Computed values

1. zinc hexathiohypodiphosphate [#12], Cl-on-S substitution: the study of a defect in HSE06 (with r2SCAN+rVV10's lattice and size correction) impurity donor depth below the bottom of the conduction band with the HSE06 hybrid functional 1.50 eV, HSE06 acceptor ionisation energy of the defect, measured from the top of the valence band 1.70 eV, deepest defect transition level measured from the nearer of the VBM and CBM (HSE06) 1.50 eV
2. orthorhombic β-lithium aluminium oxide, Mg-on-Li substitution: a hydrogen-like model (on r2SCAN's band mass) (remark: a hydrogen-like estimate) impurity donor depth below the bottom of the conduction band with the HSE06 hybrid functional 0.19 eV, deepest defect transition level measured from the nearer of the VBM and CBM (HSE06) 0.19 eV